DFT results

MS-B86bl gives a neutral Ir vacancy in MgFeIr2 in P4/mmm (32-atom cell, from the pure elements) (remark: doubtful: it includes the strain energy of another functional's geometry) a formation energy E_f of 1.91 eV.
AM05 predicts that a neutral Hf-on-Ti antisite defect in ordered Hf₀.₅Ti₀.₅O₂ in #30 (24-atom supercell, elemental reference states) (remark: doubtful: it includes the strain energy of another functional's geometry) has a formation energy E_f of -1.20 eV.
DFT (PBEsol) gives the neutral In vacancy (site 2 of 8) in ordered InP₀.₅As₀.₅ in #8 (32-atom supercell, elemental reference states) a formation energy E_f of 3.92 eV.
HSE06 hybrid DFT predicts that a neutral O interstitial defect in AgPt₂Sn₄ in #166 (28-atom supercell, elemental reference states) (remark: doubtful: it includes the strain energy of another functional's geometry) has a formation energy E_f of -0.84 eV.
r2SCAN+rVV10 gives the neutral Fe vacancy (site 1 of 2) in AlFe₆Ge in #187 (24-atom supercell, elemental reference states) a formation energy E_f of 1.41 eV.
HSE06 hybrid DFT predicts that a neutral Ti-on-Ru antisite defect (next to 2 Al and 6 Ti) in Al₂RhRu₃Ti₂ in #25 (32-atom supercell, elemental reference states) (remark: doubtful: it includes the strain energy of another functional's geometry) has a formation energy E_f of 2.25 eV.
DFT (PBEsol) predicts that the neutral Ca vacancy in CaINSr in #186 (32-atom supercell, elemental reference states) has a formation energy E_f of 4.99 eV.
SCAN gives a neutral Sb-on-Bi antisite defect in Bi₂Ca₄Sb in #122 (28-atom supercell, elemental reference states) (remark: doubtful: it includes the strain energy of another functional's geometry) a formation energy E_f of -0.28 eV.
r2SCAN meta-GGA predicts that neutral interstitial Na in F₆NaPtRb in #149 (27-atom supercell, elemental reference states) has a formation energy E_f of -2.01 eV.
PET-OMat-S (machine-learned potential) gives the neutral La vacancy in Al₄Au₃GaLa₂ in #115 (30-atom supercell, elemental reference states) a formation energy E_f of 3.76 eV.
DFT (PBEsol) predicts that a neutral Se-on-S antisite defect in CdPb₃SSe₃ in #1 (32-atom supercell, elemental reference states) has a formation energy E_f of 0.04 eV.
DFT-LDA gives the neutral Ti vacancy in sodium bismuth titanate (NaBiTi₂O₆) in #99 (40-atom supercell, elemental reference states) (remark: doubtful: it includes the strain energy of another functional's geometry) a formation energy E_f of 12.14 eV.
DFT (PBEsol) gives a neutral Pt-on-Mg antisite defect (next to 8 Mg and 2 Pt) in Mg₁₁PtSr in #2 (26-atom supercell, elemental reference states) a formation energy E_f of -1.55 eV.
r2SCAN meta-GGA gives a neutral Sc-on-Sb antisite (site 1 of 2) in Sc4Sb2PS in P2/m (32-atom cell, from the pure elements) a formation energy E_f of 4.38 eV.
DFT (PBEsol) predicts that neutral interstitial Zr in ordered Hf₀.₅Zr₀.₅C in #164 (36-atom supercell, elemental reference states) has a formation energy E_f of 9.07 eV.
HSE06 hybrid DFT predicts that a neutral Si-on-Mn antisite in LaMn2BSi2 in P4/mmm (24-atom cell, from the pure elements) (remark: doubtful: it includes the strain energy of another functional's geometry) has a formation energy E_f of 1.89 eV.
r2SCAN meta-GGA predicts that the neutral Au vacancy in AuS₄V₂ in #44 (35-atom supercell, elemental reference states) has a formation energy E_f of 0.32 eV.
MACE-MPA-0 (machine-learned potential) predicts that a neutral Sc-on-Y antisite (site 1 of 2) in La2Y3ScTe6 in P-1 (36-atom cell, from the pure elements) has a formation energy E_f of 0.58 eV.
mBEEF predicts that a neutral Li vacancy in LiMnAsO5 in P-1 (32-atom cell, from the pure elements) (remark: doubtful: it includes the strain energy of another functional's geometry) has a formation energy E_f of 5.03 eV.
r2SCAN+SOC gives a neutral Sb-on-Br antisite in La5Sb3Br in P63/mcm (36-atom cell, from the pure elements) (remark: doubtful: it includes the strain energy of another functional's geometry) a formation energy E_f of 1.62 eV.
PET-OMat-S (machine-learned potential) predicts that the neutral Ni vacancy (5-fold site) in Ni₃RhSb₄Sr₂ in #115 (30-atom supercell, elemental reference states) has a formation energy E_f of 0.51 eV.
r2SCAN meta-GGA predicts that the neutral Rh vacancy in IrRh in #166 (32-atom supercell, Rh-rich conditions) (remark: doubtful) has a formation energy E_f of 1.70 eV.
PET-MAD-S 1.6 (machine-learned potential) gives a neutral Au-on-Cu antisite defect in Au₆Cu₂Ga in #12 (36-atom supercell, elemental reference states) a formation energy E_f of 0.17 eV.
MACE-MPA-0 (machine-learned potential) gives a neutral Si-on-Ge antisite (next to 2 Ge and 2 Si) in Ge5Si9C2 in Pm (32-atom cell, from the pure elements) a formation energy E_f of -0.11 eV.